Computed values

HSE06+D3(BJ) predicts that ordered Al₀.₅In₀.₂₅Ga₀.₂₅Te₀.₂₅Se₀.₇₅ (Pm) (remark: doubtful: it includes the strain energy of another functional's geometry) has an enthalpy of mixing ΔH_mix from the R3m end members In₃GaTeSe₃ and Al₃GaTeSe₃ of -11.22 meV atom⁻¹.